Computed values

α-cristobalite SiO2(101) with 4.9 single silanols per nm², reaction Sn-O-H* + SiH(NMe2)3 → Sn-O-SiH(NMe2)2* + HNMe2 (next cycle's ligand exchange; following O-H* + SnCl4 → O-SnCl3* + HCl and then O-SnCl3* + H2O → O-SnCl2(OH)* + HCl and then O-SnCl2(OH)* + H2O → O-SnCl(OH)2* + HCl and then O-SnCl(OH)2* + H2O → O-Sn(OH)3* + HCl; the grafted Sn is bonded to one O and one OH of the surface), 1.63 nm² cell by r2SCAN+rVV10 (remark: not checked against measurements; includes a rearrangement of the surface; the starting surface has a lower form) -> pre-reaction adsorption energy (negative = energetically favorable) -1.20 eV